Calculated properties

r2SCAN+rVV10 predicts that CaLa₃As₄ (Pm-3m, no. 221) has a wavelength (dip in reflectance) of 620 nm and a reflectance (dip in reflectance) of 25 %.
DFT (r2SCAN) predicts that CaCu₂Sn (P6₃/mmc, no. 194) has a wavelength (dip in reflectance) of 480 nm and a reflectance (dip in reflectance) of 41 %.
r2SCAN+rVV10 gives SrLa₄Se₅ (I4/mmm, no. 139) a wavelength (dip in reflectance) of 420 nm and a reflectance (dip in reflectance) of 8 %.
DFT (r2SCAN) gives Ag₂ZnAl (Cm, no. 8) a wavelength (dip in reflectance) of 710 nm and a reflectance (dip in reflectance) of 64 %.
DFT (r2SCAN) predicts that HfRu₅Ga₄ (P4/mmm, no. 123) has a wavelength (dip in reflectance) of 660 nm and a reflectance (dip in reflectance) of 36 %.
r2SCAN+rVV10 gives Ba₃Au₂Bi₂ (C2/m, no. 12) a wavelength (dip in reflectance) of 730 nm and a reflectance (dip in reflectance) of 31 %.
r2SCAN+rVV10 gives BaGeP (P2₁/m, no. 11) a wavelength (dip in reflectance) of 450 nm and a reflectance (dip in reflectance) of 24 %.
DFT (r2SCAN) gives SrCu₄SbP₂ (P4/mmm, no. 123) a wavelength (dip in reflectance) of 420 nm and a reflectance (dip in reflectance) of 31 %.
DFT (r2SCAN) gives Eu₂Ir₂GeC (Immm, no. 71) a wavelength (dip in reflectance) of 420 nm and a reflectance (dip in reflectance) of 32 %.
DFT (r2SCAN) gives chalcopyrite copper indium selenide a wavelength (dip in reflectance) of 400 nm and a reflectance (dip in reflectance) of 23 %.
DFT (r2SCAN) gives Sr₂Ni₄GeSb₃ (P-4m2, no. 115) a wavelength (dip in reflectance) of 470 nm and a reflectance (dip in reflectance) of 30 %.
DFT (r2SCAN) predicts that PrNiGa2 (Cmmm) has a wavelength (dip in reflectance) of 420 nm and a reflectance (dip in reflectance) of 36 %.
DFT (r2SCAN) predicts that SrPtGe₂Si (I4mm, no. 107) has a wavelength (dip in reflectance) of 490 nm and a reflectance (dip in reflectance) of 43 %.
DFT (r2SCAN) gives La₄ScAg₅ (P4/mmm, no. 123) a wavelength (dip in reflectance) of 570 nm and a reflectance (dip in reflectance) of 46 %.
DFT (r2SCAN) predicts that AgRuO3 (Pmmm) has a wavelength (dip in reflectance) of 400 nm and a reflectance (dip in reflectance) of 28 %.
DFT (r2SCAN) predicts that SrAg₂Zn₄ (I4/mmm, no. 139) has a wavelength (dip in reflectance) of 580 nm and a reflectance (dip in reflectance) of 50 %.
DFT (r2SCAN) predicts that Au4Si (Im-3m) has a wavelength (dip in reflectance) of 620 nm and a reflectance (dip in reflectance) of 64 %.
DFT (r2SCAN) predicts that Sr₂NiAuP₂ (P-6m2, no. 187) has a wavelength (dip in reflectance) of 720 nm and a reflectance (dip in reflectance) of 33 %.
r2SCAN+U predicts that Ba₂BiMnO₆ (Fm-3m, no. 225) has a wavelength (dip in reflectance) of 400 nm and a reflectance (dip in reflectance) of 7 %.
DFT (r2SCAN) predicts that YSc₂RhGa₃Ge₂ (Amm2, no. 38) has a wavelength (dip in reflectance) of 540 nm and a reflectance (dip in reflectance) of 49 %.
DFT (r2SCAN) predicts that Y3IrPt2In3 (P-62m) has a wavelength (dip in reflectance) of 520 nm and a reflectance (dip in reflectance) of 43 %.
DFT (r2SCAN) predicts that BaRh (Pnma, no. 62) has a wavelength (dip in reflectance) of 460 nm and a reflectance (dip in reflectance) of 48 %.
DFT (r2SCAN) gives HfPd6Au2 (P42/mnm) a wavelength (dip in reflectance) of 440 nm and a reflectance (dip in reflectance) of 50 %.
DFT (r2SCAN) predicts that MgPdGa (Pnma, no. 62) has a wavelength (dip in reflectance) of 420 nm and a reflectance (dip in reflectance) of 41 %.